{"compound": "C₃Lu₄", "space_group": "I4̄3d", "system": "temperature: 300", "method": "derived from AMSET without the carriers' screening of phonons (r2SCAN's bands fitted to HSE06's, with spin-orbit coupling), and from the phonons' Boltzmann equation (r2SCAN+rVV10)", "maximum n-type thermoelectric figure of merit at 600 K (κL scaled from 300 K)": 0.21}
{"compound": "OSSi", "space_group": "I4̄3m", "method": "a learned potential, quasi-harmonic to first order, on a structure that the potential relaxed and DFT didn't", "linear thermal expansion coefficient αc at 300 K calculated with a machine learning interatomic potential [10⁻⁶/K]": 5.1}
{"compound": "AsSbTe₃", "space_group": "C2/m", "method": "perturbation theory (r2SCAN)", "electronic dielectric constant supplied to AMSET": 27.0}
{"compound": "(011̄2) Al₆Cu₃Sc₂Zn₈ surface", "space_group": "R3̄m", "method": "PBEsol", "γ_surf [J m⁻²]": 1.31}
{"compound": "O₁₁V₂W₂", "space_group": "Pnma", "system": "no spin", "method": "r2SCAN+U", "E_f [eV per atom]": -2.22}
{"compound": "Mg₂O₈W₃", "space_group": "P6₃mc", "method": "HSE06", "E_f [eV per atom]": -2.25}
{"compound": "α-Bi₂O₁₁Ti₄", "system": "temperature: 300", "method": "HSE06", "κL along the highest-κL direction (BTE, HSE06, 300 K) [W/m·K]": 3.26, "average isotopically pure lattice thermal conductivity at 300 K (BTE, HSE06) [W/m·K]": 2.75, "relative weight of the four-phonon channel in the scattering of phonons that carry heat, from HSE06-based Boltzmann transport at 300 K [%]": 7.9, "phonon mean-free-path at a normalised accumulated thermal conductivity of 0.5 at 300 K (Peierls–Boltzmann equation, HSE06) [nm]": 6.7, "κL along a at 300 K (HSE06, BTE) [W/m·K]": 2.62, "κ_lat along the b axis at 300 K from the phonon Boltzmann equation in HSE06 [W/m·K]": 3.26}
{"compound": "BiO₆Re₂", "space_group": "C2/c", "method": "PBEsol", "intrinsic (phonon-limited) resistivity along the easy transport direction at 300 K [μΩ cm]": 26.87, "ratio of the largest to the smallest principal resistivity": 9.92, "phonon-limited electrical resistivity at 77 K from the Ziman formula [μΩ cm]": 2.34, "phonon-limited TCR at 300 K [% per K]": 0.491, "Drude transport lifetime τtr at T = 300 K [fs]": 21.3, "unscreened plasma energy ħω_p calculated with the PBEsol functional [eV]": 2.41}
{"compound": "CaGa₂P₂", "space_group": "R3̄m", "method": "HSE06+D3", "magnetic moment [μB/atom]": 0.00}
{"compound": "FeGeLiTa", "space_group": "F4̄3m", "method": "r2SCAN+rVV10", "mean atomic volume [Å³ per atom]": 12.4}
{"compound": "(101̄0) cinnabar-type HgSe surface", "measured": "HgSe (F-43m): ionisation energy 5.8 eV (photoelectric threshold)", "method": "r2SCAN+rVV10", "IP [eV]": 5.68}
{"compound": "Ho₆O₁₂Re", "space_group": "P2₁/c", "method": "r2SCAN", "E_f [eV per atom]": -3.49}
{"compound": "V2MoC3", "space_group": "P63/mmc", "system": "spin-orbit: if heavy", "method": "r2SCAN", "line resistivity at 8 nm linewidth and 300 K (square cross-section, r2SCAN with any spin-orbit coupling correction) [μΩ cm]": 40.3}
{"compound": "(0 1 0) F₇HfMnRb surface", "space_group": "Cmcm", "method": "r2SCAN+U", "IP [eV]": 5.52}
{"compound": "IrNaSe₂", "space_group": "P3̄m1", "method": "r2SCAN+rVV10", "mean atomic volume [Å³ per atom]": 20.2}
{"compound": "stannite Cu₂MgS₄Sn", "method": "Boltzmann equation in r2SCAN", "wave-like tunneling fraction of the lattice thermal conductivity at 300 K from the Boltzmann transport equation with r2SCAN [%]": 2.47, "max-to-min anisotropy ratio of the phonon thermal conductivity at 300 K from r²SCAN BTE calculations": 1.12, "lowest directional κL at 300 K (r2SCAN, phonon BTE) [W/m·K]": 5.37, "⟨Γ/ω⟩ (phonon BTE, r2SCAN, 300 K) [%]": 3.36, "orientationally averaged κ_lat at 300 K from r2SCAN [W/m·K]": 5.8}
{"compound": "B₂O₉Sb₄", "space_group": "Pmmn", "method": "HSE06", "high-frequency dielectric constant": 2.70, "lowest zone-centre optical mode frequency [cm-1]": -22, "highest zone-centre vibrational frequency including the LO shift [cm-1]": 1460}
{"compound": "Au₃P₆Si₃Sn₂", "space_group": "I4̄3m", "method": "r2SCAN", "bulk modulus B [GPa]": 92}
{"compound": "(011̄8) Ca₂HfN₄Sn surface", "space_group": "R3̄m", "method": "r2SCAN+rVV10", "γ_surf [J m⁻²]": 1.23}
{"compound": "Ga₂O₅Pt", "space_group": "C2/m", "system": "temperature: 300", "method": "Boltzmann equation in PET-MAD, on a structure that the potential relaxed and DFT didn't", "direction-averaged lattice thermal conductivity at 300 K from the phonon BTE with a machine-learning interatomic potential [W/m·K]": 14.90, "MLIP-BTE lattice thermal conductivity κL in the best-conducting direction at 300 K [W/m·K]": 28.57, "lattice thermal conductivity along the least conductive direction at 300 K (BTE, machine-learned potential) [W/m·K]": 5.71, "ratio of maximum to minimum directional lattice thermal conductivity at 300 K from the Boltzmann transport equation with a machine learning interatomic potential": 5.00, "mean lattice contribution to the thermal conductivity at 300 K with all elements monoisotopic (Boltzmann equation, machine-learnt potential) [W/m·K]": 15.02, "mode-averaged relative phonon linewidth ⟨Γ/ω⟩ (MLFF + BTE, 300 K) [%]": 1.19}
{"compound": "AgSe₂Zn", "space_group": "P4̄m2", "method": "r2SCAN", "magnetic moment [μB/atom]": 0.00}
{"compound": "C₃Nb₂Zr", "space_group": "Immm", "method": "isotropic Eliashberg theory in PBEsol", "isotropic Eliashberg Tc [K]": 6.0}
{"compound": "Hg3Mo8Se16", "space_group": "P-3m1", "method": "r2SCAN+rVV10", "calculated bandgap [eV]": 1.06}
{"compound": "Al₂CdN₄Si", "space_group": "Pmn2₁", "method": "r2SCAN+rVV10", "E_f [eV per atom]": -1.21}